Simulation summary

RPBE on rescaled rev-vdW-DF2 geometries predicts that subsurface H (interstitial) at stepped Ir(211) (most favorable subsurface site in the top 2.15 Å for the most weakly adsorbed atom at a coverage of 15.1 H atoms per nm² (11 per supercell), the rest left on the surface) (remark: the same calculation in rev-vdW-DF2 missed its lab check on pure metals) has a relative energy (on-surface hydrogen taken as zero) of 1.24 eV.